Calculated properties

According to G0W0 from r²SCAN, monoclinic AcAsS in P21/m, #11 (start: r²SCAN) has a lowest direct r2SCAN+G0W0 bandgap of 1.09 eV and an energy difference between the lowest direct and fundamental quasiparticle gaps (G₀W₀, r²SCAN starting point) of 0.00 eV.
At the DFT (r2SCAN) level, Mg3Zn2O5 in C2/m shows a formation energy of -2.4 eV per atom.